First-principles data

Ca2MoO5 (C2), at 9 GPa
functional: SCAN
calculated bandgap: 3.32 eV

Ni4Au (No. 166), pressurized to 2 GPa
functional: r2SCAN meta-GGA
frequency of the lowest Γ-point optical mode (negative values denote imaginary frequencies): 55.57 1/cm

Na2SrPbBr6 (No. 146)
functional: HSE06 hybrid DFT
calculated direct band gap: 4.848 eV

FeNi5 (No. 65)
functional: r2SCAN+rVV10
magnetic moment per atom: 1.10 μB per atom